Calculated properties

[LAK on r2SCAN geometries] amorphous InGaZnO4 of low density (4.75 g/cm³), O atom (bonded to 2 In and 1 Zn; 3.01 Å from the defect) at an O vacancy holding one H (charge +1; as H on metal; the missing O was bonded to 2 In and 1 Ga; nearest metals Ga at 1.9 Å, In at 2.1 Å, In at 2.5 Å, Ga at 3.3 Å and In at 3.7 Å) (remark: such values missed their lab check; a learned potential made the glass): C_Q(¹⁷O) = 4.85 MHz
[DFT (r2SCAN)] amorphous mixed oxide of indium, gallium and zinc in the atomic proportions 4:1:1, O atom (bonded to 2 In and 1 Ga; 3.05 Å from the defect) at an O vacancy (charge +2; the missing O was bonded to 2 In and 1 Ga; nearest metals In at 2.1 Å, In at 2.2 Å, Ga at 2.2 Å, In at 3.2 Å and In at 3.9 Å) (remark: such values missed their lab check; a learned potential made the glass): C_Q(¹⁷O) = -4.83 MHz, η (EFG) = 0.72
[DFT (r2SCAN)] amorphous mixed oxide of indium, gallium and zinc in the atomic proportions 1:3:6, O atom (bonded to 1 Ga and 2 Zn; to 1 In, 1 Ga and 2 Zn without the defect; 3.74 Å from the defect) at interstitial H (charge -1; as a hydroxyl; nearest metals Ga at 2.4 Å, Zn at 2.6 Å, In at 2.7 Å, In at 2.7 Å and Zn at 3.0 Å) (remark: such values missed their lab check; a learned potential made the glass; metals trap two of the electrons, and in HSE06 such forms are almost never as stable as charge +1): C_Q(¹⁷O) = 5.21 MHz, η (EFG) = 0.60
[LAK on r2SCAN geometries] amorphous In-Ga-Zn oxide (In:Ga:Zn = 5:1:6), O atom (bonded to 2 In and 2 Zn; 3.01 Å from the defect) at interstitial H (charge -1; as H on metal; nearest metals In at 1.8 Å, Zn at 2.2 Å, Zn at 2.5 Å, Zn at 3.2 Å and In at 3.3 Å) (remark: such values missed their lab check; a learned potential made the glass; usually not the lowest form at this charge): C_Q(¹⁷O) = 2.50 MHz